Calculated properties

Q: What does WC give for the rhombohedral Hg1 Mg1 Se1 Te1(11-20) surface (space group R3m, No. 160) (thickness t = 4.4 Å)?
A: The ionization potential is 5.66 eV.

Q: What does PBEsol give for the tetragonal Hf1 O2(1 0 0) surface (space group P42/nmc, No. 137) (thickness t = 3.6 Å)?
A: The ionization potential is 6.25 eV.

Task: estimate the HSE06 result for a freestanding sheet of rhombohedral Ge1 Sb2 Se4 (space group R3m, No. 160) (number of layers: 1) (remark: doubtful).
Answer: ionization potential 4.97 eV

Task: estimate the r²SCAN result for the wurtzite InSb(11-20) surface (thickness t = 9.2 Å).
Answer: ionization potential 4.99 eV
Experimentally, InSb (F-43m) has an ionisation energy of 4.77 eV.

Q: What does HSE06@PBE give for the (100) surface of BaTa2O6 (space group Pbam) (12.2 Å film)?
A: The ionization potential is 7.05 eV.

Task: estimate the HSE06 result for a freestanding sheet of Bi2 Te3.
Answer: ionization potential 5.90 eV

Q: What does vdW-DF-cx give for the orthorhombic Ge1 O4 Si1(1 1 0) surface (space group C2221, No. 20) (thickness t = 15.0 Å)?
A: The ionization potential is 8.20 eV.

Q: What does vdW-DF-cx give for a freestanding sheet of 2H-SnS2 (3 monolayers)?
A: The ionization potential is 6.71 eV.
When SnS2 (P-3m1) is measured, the ionisation energy is 6.44 eV (single crystal, 300 K, slight surface contamination, possible band bending, XPS).

Task: estimate the PBE result for the rhombohedral In2 P1 Sb1(11-20) surface (space group R3m, No. 160) (thickness t = 4.4 Å).
Answer: ionization potential 4.93 eV

Q: What does r²SCAN give for the (110) surface of zinc-blende BP (space group F-43m) (19.2 Å film)?
A: The ionization potential is 5.67 eV.

Task: estimate the r²SCAN result for the (010) surface of SnS (space group Pnma) (6.0 Å film).
Answer: ionization potential 5.01 eV
As measured, SnS (Pnma) has an ionisation energy of 4.71 eV (single crystal, 300 K, XPS).

Q: What does r²SCAN give for the orthorhombic Ca1 F2(0 1 0) surface (space group Pmc21, No. 26) (thickness t = 8.3 Å)?
A: The ionization potential is 8.32 eV.
As measured, Ca1 F2 (Fm-3m) has an ionisation energy of 11.96 eV (printed as work function, counted from valence band top).

Task: estimate the PBE result for the zinc blende SiSn(1 1 0) surface (H-terminated 8.5 Å slab).
Answer: ionization potential 4.58 eV

Task: estimate the PBE result for the (110) surface of LiBO2 (space group I-42d) (7.4 Å film).
Answer: ionization potential 6.48 eV

Q: What does rVV10 give for a freestanding sheet of orthorhombic Au1 H1 O2 (space group Pmn21, No. 31) (number of layers: 1) (remark: doubtful)?
A: The ionization potential is 6.55 eV.

Q: What does PBE give for the (010) surface of Sc5InN6 (space group C2/m) (9.7 Å film)?
A: The ionization potential is 3.62 eV.